Simulation summary

At the DFT (r2SCAN) level, CaAg12 [I4/mmm] shows an interband ε2 (0.5 eV) of 75, an interband ε2 (0.75 eV) of 59, an interband ε2 (1 eV) of 27, an interband ε2 (1.25 eV) of 12, an interband ε2 (1.5 eV) of 7.2 and an interband ε2 (2 eV) of 3.1.

At the r²SCAN+rVV10 level, C22H28N6O8Zn [P-1] shows an elastic constant (C24) of 1.8 GPa, an elastic constant (C25) of -0.2 GPa, an elastic constant (C26) of 0.8 GPa, an elastic constant (C34) of -5.8 GPa, an elastic constant (C35) of 31.1 GPa and an elastic constant (C36) of -10.0 GPa.

According to DFT (r2SCAN), the rubidium actinium neptunium oxide Rb3AcNp2O9 [P-3m1] has an energy above hull of 23 meV/atom, a cohesive energy of 5.59 eV/atom, a density of 7.05 g/cm³ and a formation energy with spin-orbit coupling of -2.952 eV/atom.

At the DFT (r2SCAN) level, the Ni-Ir-Sn compound Ni4IrSn [C2/m] shows a mean Bader basin volume (Ni) of 11.0 Å³, a mean Bader basin volume (Ir) of 17.1 Å³ and a mean Bader basin volume (Sn) of 14.2 Å³.

According to DFT (r2SCAN), C2 O6 Pd1 Yb1 [P-1] has a resistivity times mean free path along worst axis of 209 ×10⁻¹⁶ Ω m² and a spin polarisation of current of 100 %.

According to DFT (r2SCAN), Y6InS4 [Cmcm] has an interband ε2 (3 eV) of 5.2 and an interband ε2 (5 eV) of 4.2.

According to DFT (r2SCAN), the strontium actinium gallium oxide Sr2AcGaO5 [I4/mcm] has an electron mass (in the ab plane) of 0.39 m_e and an electron mass (along c) of 0.36 m_e.

At the DFT (r2SCAN) level, the Hf-Ru-Pt compound Hf3Ru2Pt [P4/mmm] shows an elastic constant (C11) of 319 GPa, an elastic constant (C12) of 120 GPa, an elastic constant (C13) of 171 GPa, an elastic constant (C33) of 251 GPa, an elastic constant (C44) of 70.1 GPa and an elastic constant (C66) of 67.3 GPa.